crystal & symmetry & case & functional & remark & result \\
\hline
near-interfacial C_i defect in the SiO2-on-4H-SiC(11-20) structure & - & on the amorphous SiO2 side of interface 2 at 0.7 Å, 1 C + 1 O neighbours in the +2 state and 1 O + 2 Si in the -2 state & HSE06 & one site in one model; one charge is only metastable; includes a wider rearrangement of the stack; the defect moves or rebonds away from this site; its depth differs with its charge; this method missed its lab check & trap energy ET − EV for the -1/-2 transition, with EV of 4H-SiC 4.68 eV; -1/-2 charge-transition level with respect to the 4H-SiC CBM, positive below it -1.55 eV; ε(-1/-2) − E_VBM, a-SiO2 6.80 eV; Ec − E(-1/-2), amorphous SiO2 0.67 eV \\
N_O-H complex near the a-HfO2/a-In3GaZn2O8 interface & - & d_int = 0.5 Å (in a-In3GaZn2O8, from interface #1) & HISS & one site in one model; a metastable level in HSE06; the glass itself may hold the carrier; the passivant doesn't stay bonded at the defect; the same calculation in HSE06 missed its lab check & ε(+1/0) − E_VBM, a-In3GaZn2O8 0.94 eV \\
an O vacancy near the interface of HfO2 on In-terminated InP(001) & - & 2.1 Å into the amorphous HfO2 from interface 1, the upper cation-terminated (001) face of InP against HfO2, at a site bonded to 3 Hf & HISS & one site in one model; shallow levels aren't counted; includes a wider rearrangement of the stack; a lower structure may be missing & stable charge from the valence band maximum to the conduction band minimum of InP 2 e \\
a shorted capacitor of polar (Pca21) HfO2 (001) between Ti-ended TiB2(0001) electrodes & - & 8 cation planes thick, AlB2-type TiB2 strained to fit the film, abrupt single-domain model, polarization counted from cubic fluorite, at the interface that the polarization points toward & r2SCAN+rVV10 & not checked against measurements; the film reconstructed here & O(film)–Ti(electrode) contacts per unit interface area 22.9 per nm²; minimum d(O–Ti) across the interface (film O, electrode Ti) 2.08 Å; average O(film)–Ti(electrode) contact distance 2.20 Å; Hf(film)–Ti(electrode) contacts per unit interface area 25.5 per nm²; minimum d(Hf–Ti) across the interface (film Hf, electrode Ti) 2.85 Å; average Hf(film)–Ti(electrode) contact distance 3.26 Å \\
WSe2, 6 layers, stacking AbA BcB AbA BcB CaC BcB & - & stacking listed bottom to top, anions in uppercase & optB86b-vdW & not checked against measurements & absolute VBM position (referenced to the vacuum above) -5.037 eV; CB edge position vs. top vacuum level -3.986 eV \\
Rh & #225 & kink in the step along [011] on the (100) surface, calculated on vicinal (29 -5 3) with 9.7 Å wide terraces and a kink–kink distance of 10.7 Å, no reconstruction & PBEsol & the same calculation in r2SCAN+rVV10 missed its lab check; not converged with the slab's thickness or the k-mesh & kink creation energy 232 meV; average thermal kink spacing estimated at 25 °C for non-interacting kinks 1100 nm; average thermal kink spacing estimated at 200 °C for non-interacting kinks 40 nm; average thermal kink spacing estimated at 400 °C for non-interacting kinks 7.5 nm \\
antipolar orthorhombic (Pbca) ZrO2 doped with 12.5 cat.% Gd, charge-compensated by oxygen vacancies on 3.12% of the O sites & - & coherent with the (111) plane of the polar phase at 0% biaxial strain, in its own most stable orientation, one SQS supercell (Zr28Gd4O62) & PBEsol & not checked against measurements; a more distorted form of the stress-free polar phase is lower & ΔE relative to the polar Pca2_1 film -14.1 meV per formula unit \\
post-reaction complex for the gas-phase ligand metathesis WH3Cl2 + SiH4 → WH4Cl + SiH3Cl & - & in the doublet electronic state & ωB97X-D3(BJ) & - & distance between the W and Cl atoms whose bond is broken in the reaction 3.94 Å; W-Cl MBO (bond broken on reaction) 0.04; distance between the Si and H atoms whose bond is broken in the reaction 2.92 Å; Si-H MBO (bond broken on reaction) 0.00; distance between the W and H atoms that become bonded in the reaction 1.68 Å; Mayer bond order of the new W–H bond made by the reaction 0.94 \\
AlIr & #221 & He trapped at a vacancy of Al, He adjacent to 8 Ir and 6 Al & r2SCAN & the real crystal is probably full of vacancies, unlike this ideal one; rough, from a coarse k-mesh & defect relaxation volume -4.0 Å³ \\
amorphous ternary oxide containing indium and zinc in a mole ratio of 2 to 1 & - & O atom (of a hydroxyl; neighbours Zn at 2.01 Å (which has 5 O), Zn at 2.15 Å (5 O), In at 2.19 Å (6 O); H at 0.965 Å; 0.96 Å from the defect) at interstitial H (charge -1; as a hydroxyl; nearest metals Zn at 2.4 Å, In at 2.5 Å, Zn at 2.8 Å, Zn at 2.8 Å and Zn at 2.9 Å) & HSE06 on r2SCAN geometries & such values missed their lab check; a learned potential made the glass; it may ionize in a larger cell; metals trap two of the electrons, and in HSE06 such forms are almost never as stable as charge +1; includes a lasting rearrangement of the glass & ¹⁷O NMR quadrupolar coupling parameter C_Q -7.49 MHz; quadrupolar asymmetry parameter ηQ 0.47 \\
a-InGaZnO (In:Ga:Zn = 1:2:1) & - & O atom (neighbours Ga at 1.85 Å (which has 3 O), Ga at 1.91 Å (4 O), Ga at 2.04 Å (5 O); 2.05 Å from the defect) at an O vacancy with one H 2.0 Å away (charge 0; as H on metal; the missing O was bonded to 2 Ga and 1 Zn; the metals nearest to the vacant site are Ga at 1.6 Å, Zn at 2.1 Å, Ga at 2.3 Å, Ga at 3.1 Å and Zn at 3.1 Å) & LAK on r2SCAN geometries & not checked against measurements; a learned potential made the glass; this form is never the stable one in HSE06 & ¹⁷O isotropic hfcc -37.1 MHz; ¹⁷O hyperfine coupling Axx (smallest-magnitude principal value) -28.4 MHz; ¹⁷O hyperfine coupling Ayy (intermediate-magnitude principal value) -28.6 MHz; largest-magnitude principal component of the oxygen-17 hyperfine interaction -54.2 MHz \\
adsorbed CH3NCHCCH2 → adsorbed CH2CCHNCH2 + adsorbed H on θ-CuAl2(101) with Al/Cu termination & - & - & optB88-vdW//rev-vdW-DF2 & the same calculation in rev-vdW-DF2 missed its lab check & ETS − EIS, with the adsorbed reactant as initial state 1.38 eV \\
romarchite (SnO) & - & indium–nitrogen defect pair (InSn–NO), charge 0, Cs symmetry, local vibrational mode: the highest of 2 & RPBE at r2SCAN's lattice & its lab check passed, but had no case like this & ω_harm 566 cm⁻¹ \\
amorphous ternary oxide containing gallium and zinc in a mole ratio of 1 to 5 & - & Zn atom (bonded to 4 O; 3.77 Å from the defect) at an O vacancy holding one H (charge +1; as H on metal; the missing O was bonded to 5 Zn; nearest metals Zn at 2.1 Å, Zn at 2.1 Å, Zn at 2.4 Å, Zn at 2.4 Å and Zn at 2.8 Å) & LAK on r2SCAN geometries & such values missed their lab check; a learned potential made the glass & ⁶⁷Zn quadrupolar coupling constant C_Q -19.5 MHz \\
MFM capacitor at V = 0 (film: Pca21 Hf0.5Zr0.5O2 (001), both electrodes: RuO2 (100) with O termination) & - & 8 cation planes thick, ordered alloy, rutile RuO2 strained to fit the film, abrupt single-domain model, polarization counted from cubic fluorite, with 1/2 O removed for each outermost cation at its top interface, polarized away from the top interface, planes counted from the interface that the polarization points away from & r2SCAN+rVV10 & not checked against measurements & PDOS of cation plane 7 at the Fermi level 0.0023 per eV per cation; PDOS of cation plane 8 at the Fermi level 0.045 per eV per cation \\
luzonite AlGa3As4 & #215 & zinc interstitial (Zn_i), alloy with an ordered atomic arrangement & HSE06 & a lower state may be missing; the guest may have taken a host atom's site; this method missed its lab check & transition level (2+/0) above Ev 0.84 eV; transition level (2+/0) below Ec 0.83 eV \\
GaAlSb2 & P-4m2 & Ru on Al's site, an ordered alloy & HSE06 & - & nearest-neighbor Ru-Sb distance (charge state 0) 2.55 Å; magnitude of the Ru displacement from its lattice site for defect charge 0 0.08 Å; nearest-neighbor Ru-Sb distance (charge state -1) 2.56 Å; magnitude of the Ru displacement from its lattice site for defect charge -1 0.03 Å; nearest-neighbor Ru-Sb distance (charge state -2) 2.58 Å; magnitude of the Ru displacement from its lattice site for defect charge -2 0.01 Å \\
Mo & #229 & solute Pd on the (110) surface, unreconstructed vicinal (5 4 -1) surface, steps along [1-11], terrace width 11.5 Å, one Pd atom per 8.1 Å of step length & RPBE on rescaled PBEsol geometries & the same calculation in r2SCAN+rVV10 missed its lab check & step-edge binding energy Eb (most favourable terrace site to most favourable step site, positive for attraction to the step) 0.26 eV; change in step line energy upon Pd segregation from the terrace to the step edge -32 meV/Å; log10 of the step-to-terrace site occupancy ratio (most stable site of each, dilute Boltzmann estimate at 25 °C) 4.4; log10 of the step-to-terrace site occupancy ratio (most stable site of each, dilute Boltzmann estimate at 200 °C) 2.8; log10 of the step-to-terrace site occupancy ratio (most stable site of each, dilute Boltzmann estimate at 400 °C) 2.0 \\
GaN(1-100)–SiO2 interface structure & - & Si atom (bonded to 3 O at 1.58 to 1.71 Å and 1 N at 1.82 Å; 2.7 Å from the defect's centre; 0.9 Å into the amorphous SiO2 from the interface) at an O vacancy (charge +2; 1.4 Å into the amorphous SiO2 from the interface) in a stack & r2SCAN ΔSCF on HSE06 geometries & atoms' shifts narrowly missed their lab check; one small model of the interface; the frozen core made Si's shifts 12% too large in test molecules & Si 2p core-electron binding energy shift (ΔCEBE), zeroed at the interior average of the amorphous SiO2 film without the defect 0.41 eV \\
AlGa3P4 & #215 & tantalum at the gallium position (TaGa), alloy with an ordered atomic arrangement & r2SCAN & this charge state isn't settled & Bader charge on Ta for defect charge state q = -1 1.32 e \\
GaP & - & nickel at the gallium position (NiGa), spin magnetic moments of 3 and 2 μB in charge states 0 and -1, respectively & HSE06 & such energies were too low in their lab check & vertical emission energy for recombination of a conduction band electron with the defect in charge state 0 1.74 eV; vertical defect-to-conduction-band transition energy, initial charge -1 2.09 eV; vertical transition energy for radiative hole capture, initial charge state -1 0.17 eV; vertical valence-band-to-defect transition energy, initial charge 0 0.52 eV \\
one adsorbed Mg atom on an Ag(111) substrate & - & unreacted adsorbed state & PBEsol & the same calculation in r2SCAN+rVV10 missed its lab check & adatom adsorption energy vs. free atom, sign chosen so that positive means bound 1.62 eV \\
Bi_4 cluster adsorbed on Pt(111) & - & most stable three-dimensional or standing geometry & r2SCAN+rVV10 & the program warned about an electronic state & r_min(Bi-Bi) within the cluster 3.06 Å; nearest-neighbour distance to surface Pt 2.66 Å; cluster charge by Bader (QTAIM) partitioning 1.79 e; cluster net spin magnetic moment from Hirshfeld analysis 0.0 Bohr magnetons; energy to detach the cluster from the support with its shape held frozen (positive if bound) 8.09 eV \\
alpha-quartz GeO2 & - & aluminum–nitrogen defect pair (AlGe–NO), charge +1, spin 1/2, about C1 symmetry, nucleus: O with 2 Ge at 1.72 to 1.75 Å, 3.0 Å from the atom with the most spin & HSE06 & - & isotropic ¹⁷O hyperfine constant A_iso -3.85 MHz; ¹⁷O anisotropic hfi parameter (A∥ − a)/2 -2.49 MHz; ¹⁷O quadrupole coupling constant -8.15 MHz; electric field gradient asymmetry parameter 0.45; site spin magnetisation (Voronoi-cell integration) 0.013 electrons; s-projected spin magnetization within the atom's PAW sphere 0.001 electrons \\
prereaction complex for gas-phase formation of RuO(NH2)3F and HF from RuO(NH2)2F2 and NH3 by protonolysis & - & spin multiplicity 1 & PW6B95-D3(BJ)//ωB97X-D3(BJ) & not checked against measurements & enthalpy minus the summed enthalpies of the isolated reactants, all at 298 K -23.8 kJ/mol \\
gaseous Cu(acac)(C2Me2)⁺ & - & doublet, cation of: (acetylacetonato)(2-butyne)copper & ωB97X-D3(BJ) & - & zero point energy (ZPE) 5.442 eV \\
Si2N2O & Cmc21 & Bi on Si's site, in its lowest form at each charge & DD-r2SCAN & a doubtful state; not checked against measurements & relaxation volume at charge -1, Fermi level at the top of the valence band 18.2 Å³; charge-state -1 relaxation volume, Fermi level pinned to the conduction band edge 8.1 Å³; sensitivity of the defect formation energy to biaxial tensile strain in the (001) plane, charge state -1, electron chemical potential at the VBM -340 meV/%; slope of defect formation energy vs. tensile strain, uniaxial stress along [100], charge -1, Fermi level at the valence band edge -214 meV/% \\
hydrolytic Ge–O scission in aqueous acid (H3O⁺) of the GeF3-OSiH3 cluster representing the oxide of SiGe & - & 3 additional explicit water molecules, 1 M etchant, associative mechanism & PBE0-D3(BJ)/SMD//B3LYP-D4 & this method missed its lab check; the change with temperature is unreliable & log10 of the reaction rate per bond in 1/s from the Eyring equation at 80 °C with 1 M etchant 3.8; log10 of the reaction rate per bond in 1/s from the Eyring equation at 160 °C with 1 M etchant 3.4 \\
monoclinic ZrO2 & #14 & germanium–germanium defect pair (GeZr–GeZr), charge-state-specific ground-state geometry & HSE06 & the supercell may bias an open shell's anisotropy; its two charges lie on unlike sites or axes; not checked against measurements & Fermi level above EV at which the stable charge state changes between +1 and 0, for a hydrostatic volume change of -1.5% 0.823 eV; Fermi level above EV at which the stable charge state changes between +1 and 0, for a hydrostatic volume change of +1.5% 0.815 eV; thermodynamic transition level ε(+1/0) relative to the valence band maximum under -2% biaxial strain in the (001) plane 1.010 eV; thermodynamic transition level ε(+1/0) relative to the valence band maximum under +2% biaxial strain in the (001) plane 0.660 eV; ε(+1/0) − E_VBM under [100] uniaxial stress at -1% strain 0.806 eV; ε(+1/0) − E_VBM under [100] uniaxial stress at +1% strain 0.786 eV \\
hydroxylated α-Al2O3(0001) surface (15.3 bridging OH nm⁻²) & - & reaction O-AlMeCl* + O3 → O-AlCl(CH2-OOOH)* (oxidant's insertion; following O-H* + AlMe2Cl → O-AlMeCl* + CH4; the grafted Al is bonded to one O and two OH of the surface), A = 1.37 nm² per surface cell & HSE06-D3(BJ)//r2SCAN+rVV10 & not checked against measurements & energy of adsorption before reaction, with negative values for bound states -0.11 eV; reaction energy from separated reactants to product -2.32 eV \\
prereaction complex for gas-phase formation of MoO(NH2)4 and HCl from MoO(NH2)3Cl and NH3 by protonolysis & - & spin multiplicity 1 & ωB97X-D3(BJ) & - & distance between the H and Cl atoms that become bonded in the reaction 2.46 Å; Mayer bond order of the new H–Cl bond made by the reaction 0.06 \\
amorphous ternary oxide containing indium and gallium in a mole ratio of 1 to 1 & - & O atom (bonded to 2 In and 1 Ga; 3.28 Å from the defect) at an O vacancy holding one H (charge -1; as H on metal; the missing O was bonded to 3 In and 1 Ga; nearest metals In at 1.6 Å, Ga at 1.7 Å, In at 2.4 Å, In at 2.4 Å and Ga at 3.6 Å) & r2SCAN & not checked against measurements; a learned potential made the glass; metals trap two of the electrons, and in HSE06 such forms are almost never as stable as charge +1; without the cell's charged background, about 0.2 eV higher per unit of positive charge; with the core hole its sign may differ & O 1s binding energy shift in the initial-state approximation, relative to the O mean in the pristine film -0.51 eV; initial-state O 1s core-level binding energy shift relative to the same atom in the defect-free structure -0.27 eV \\